Calculations on interstitial Pt in alpha-quartz SiO2 (P3221) (net spin 1 μB at charge +1 and 0 μB at charge 0) with DD-r2SCAN yield a trap level Et − Ev (+/0) of 5.62 eV and a donor ionization energy (+/0) of 4.96 eV.
Calculations on substitutional defect Zn_Sn in an unsupported 1T-SnS2 sheet one monolayer thick with r2SCAN+rVV10 with spin–orbit coupling (remark: such values missed their lab check) yield a trap level Et − Ev (0/2−) of 1.55 eV, a trap depth Ec − Et (0/2−) of 0.41 eV and a (0/-2) charge transition level relative to the vacuum level of -5.56 eV.
Calculations on Pt_In in zinc-blende indium phosphide with G0W0 from r2SCAN + r2SCAN+rVV10 relaxation energies (remark: spin-orbit coupling matters here, and is left out; less sure for a partly filled d or f shell; a charge may not be stable; not converged with the cell's size; not checked against measurements) yield a trap level Et − Ev (−/2−) of 1.41 eV.
With r2SCAN, we obtain for Re_Ga in beta-gallium oxide (lowest-energy configuration for each charge state) (remark: not checked against measurements) a trap level Et − Ev (2+/+) of 1.13 eV, a linear pressure coefficient of ε(+2/+1) − E_VBM of 3 meV/GPa and a pressure derivative of the (+2/+1) level depth below the conduction-band minimum of 42 meV/GPa.
Calculations on Al_i in orthorhombic silicon carbodiimide nitride (Si2CN4) (Aea2, no. 41) with G0W0 from r2SCAN + r2SCAN relaxation energies (remark: a lower state may be missing; an unsure finite-size correction; the carriers may be the host's own; a charge may not be stable; the host's gap may be too narrow; a doubtful quasiparticle; not converged with the cell's size; not checked against measurements) yield a trap level Et − Ev (−/3−) of 5.42 eV.
With HSE06, we obtain for interstitial W in ZrSiO4 (I41/amd) (remark: a lower state may be missing; spin-orbit coupling matters here, and is left out; less sure for a partly filled d or f shell; the carriers may be the host's own; a charge may not be stable; the host's gap may be too narrow; this method missed its lab check) a trap level Et − Ev (2−/4−) of 5.99 eV and a trap depth Ec − Et (2−/4−) of 0.46 eV.
With r2SCAN+rVV10, we obtain for F adatom on a freestanding GaSe monolayer (remark: the same atoms are lower as another defect; such values missed their lab check) a trap level Et − Ev (+/0) of 0.53 eV, a donor ionization energy (+/0) of 2.06 eV, a (+1/0) charge transition level relative to the vacuum level of -5.55 eV, an acceptor ionization energy (0/−) of 1.32 eV, a trap depth Ec − Et (0/−) of 1.27 eV and a (0/-1) charge transition level relative to the vacuum level of -4.76 eV.
Calculations on Ge_i in diamond cubic silicon (Fd-3m, no. 227) (lowest-energy configuration for each charge state) with DD-r2SCAN yield a trap level Et − Ev (2+/0) of 0.59 eV, a linear pressure coefficient of ε(+2/0) − E_VBM of -2 meV/GPa and a pressure derivative of the (+2/0) level depth below the conduction-band minimum of -15 meV/GPa.